BEEF-vdW run on Al6P5Sb (C2), (100) surface, 5.9 Å film finished: E_vac − E_CBM = 5.22 eV
r2SCAN run on Mn2NiO8 (P-3), sheet, 3 layers finished: E_vac − E_CBM = 7.13 eV
HSE06 run on GeBi2S4 (R-3m), nanosheet, 1L nanosheet finished: E_vac − E_CBM = 5.07 eV
PBEsol run on BaHfS3 (R-3c), (10-10) surface plane, d_slab = 8.1 Å finished: E_vac − E_CBM = 4.28 eV